Calculated properties

Within r2SCAN, orthorhombic RhPdSn (Pnma) is found to have a magnetic moment of 0.00 μ_B/atom.
Within HSE06, monoclinic Ag₃SbS₃ (P2₁/c) is found to have a magnetic moment of 0.00 μ_B/atom.
Within PET-MAD, tetragonal ScNi₂Si₂ (I4/mmm) (temperature: 1600) is found to have a maximum minus minimum axial CTE (300–1600 K, uMLIP MD) of 23.7 ×10⁻⁶ K⁻¹.
Within r2SCAN, monoclinic CuGa₃P₂Se₂ (C2) is found to have a ρ of 4.86 g/cm3, an E_hull (compound itself excluded from the hull) of 19 meV/atom and an E_coh of 3.56 eV/atom.
Fe2Co2Ge (R-3m) was studied in r2SCAN, where its atomic volume equals 11.5 Å³/atom.
Within HSE06, rock-salt BaO is found to have a calculated E_gap of 3.32 eV. Experimentally, it has a band gap of 3.9 eV.
Within r²SCAN+rVV10, tetragonal Cd₄MnTe₅ (I4̄) is found to have a modulus of rigidity of 13 GPa and a Young modulus of 36 GPa.
Within r2SCAN, a (011̄1)-oriented surface of trigonal Sr₂TeCl₂ (P3̄m1) is found to have a surface energy σ of 0.29 J/m².
rhombohedral Fe₃B₇O₁₃I (R3c) was studied in r²SCAN+U, where its magnetic moment equals 0.00 μ_B/atom.
Within HSE06+D3, monoclinic KC₆O₃NH₄ (P2₁/c) is found to have an enthalpy of formation of -0.33 eV/atom.
tetragonal Pd₆Tl₂B (P4/mmm) was studied in r2SCAN, where its modulus of rigidity equals 28 GPa and its Young modulus equals 80 GPa.
hexagonal BaCdOSe (P6₃mc) was studied in HSE06, where its calculated E_gap equals 2.60 eV.
Within r2SCAN, tetragonal Mn₄Fe₂Ga₃ (I4/mmm) is found to have a ρ of 7.33 g/cm3, an E_hull (compound itself excluded from the hull) of 56 meV/atom, an E_coh of 3.54 eV/atom and an electronic density of states at the Fermi level N(E_F) of 0.39 per eV per atom.
Within r²SCAN+rVV10, orthorhombic Y₂TeS₂ (Immm) is found to have an atomic volume of 29.9 Å³/atom.
Within r2SCAN, LuPtIn (P-62m) is found to have a magnetic moment of 0.00 μ_B/atom.
Within r2SCAN, tetragonal LaMn₂P₂ (I4/mmm) is found to have a B_0 of 79 GPa.
Within r²SCAN+U, orthorhombic HoVO₃ (Pnma) is found to have a ρ of 7.91 g/cm3.
NaAlTiO4 (Pmc21) was studied in r²SCANh, where its enthalpy of formation equals -3.06 eV/atom.
3C-SiC (F4̄3m) was studied in diffusion Monte Carlo on cohesion (with LDA's fixed nodes), where its DMC cohesive energy equals 6.48 eV/atom. Measurements on it find a cohesive energy of 1185 kJ/mol (zinc blende).
TmCu3Ni4O12 (Im-3) was studied in r2SCAN, where its ρλ equals 31.0 10⁻¹⁶ Ω m², its best-axis ρλ product equals 31.0 10⁻¹⁶ Ω m², its resistivity × electron MFP, worst axis equals 31.0 10⁻¹⁶ Ω m² and its current spin polarization P (majority minus minority) equals 100 %.
A (101̄9)-oriented surface of trigonal Cu₆I₅Br (P3m1) was studied in r²SCAN+rVV10 (remark: perhaps lowered by a distortion), where its surface energy σ equals 0.20 J/m².
monoclinic Sr₉Cu₂Cd₄O₁₄ (C2/m) was studied in HSE06, where its magnetic moment equals 0.00 μ_B/atom.
A (0001)-oriented surface of rhombohedral SrNi₂(AsO₄)₂ (R3̄) was studied in r²SCAN+U (remark: perhaps lowered by a distortion), where its surface energy σ equals 1.25 J/m².
Within PBEsol+DMFT at 600 K with U = 4.5 eV and a fixed double counting, cubic NiPd₇ (Fm3̄m) (u: 4.5, double counting: fixed, bands: pbesol, kelvin: 600) is found to have a relative DMFT spectral weight of the magnetic ions at the poorer gap edge (taken as 0 for no gap or a gap set by a wide band) of 0.00 %.
Within diffusion Monte Carlo on cohesion (with LDA's fixed nodes), orthorhombic SrMgO₂ (Pnma) is found to have a DMC cohesive energy of 5.056 eV/atom.
Within r²SCAN+U+rVV10, triclinic Cu₃MgV₄O₁₄ (P1) (remark: the magnetic order is undecided) is found to have a largest atomic magnetic moment of 0.73 Bohr magnetons, a volume magnetization μ_0M of 0.04 T and an E(lowest non-FM order) − E(FM) of -5 meV per magnetic atom.
monoclinic K₂CaP₂O₆ (C2/m) was studied in r2SCAN, where its B_0 equals 63 GPa.
triclinic CuNi₃O₆ (P1̄) (element: Ni) was studied in r²SCAN, initial state alone, where its average nickel 2p3/2 XPS binding energy (initial-state estimate) equals 854.18 eV and its maximum Ni 2p3/2 BE difference between sites (initial-state estimate) equals 0.42 eV.
trigonal Fe₄AlGe (P3m1) (double counting: fixed, bands: pbesol, kelvin: 600) was studied in PBEsol+DMFT at 600 K with a fixed double counting, paramagnetic, where its paramagnetic DMFT band gap equals 0.0 eV, its largest persistent on-site moment along one axis in the paramagnetic DMFT solution equals 2.39 Bohr magnetons and its largest unscreened (instantaneous) local moment along one axis within DMFT equals 2.65 Bohr magnetons.
tetragonal KBaBiO₄ (I4mm) was studied in r2SCAN, where its enthalpy of formation equals -1.84 eV/atom.
Within PBEsol+DMFT at 600 K, cubic ZrMo₃N₄ (Pm3̄m) is found to have a relative DMFT spectral weight of the magnetic ions at the poorer gap edge (taken as 0 for no gap or a gap set by a wide band) of 0.00 %.
Within r2SCAN, a (201)-oriented surface of orthorhombic CaPdBi (Pnma) is found to have a surface energy σ of 0.73 J/m².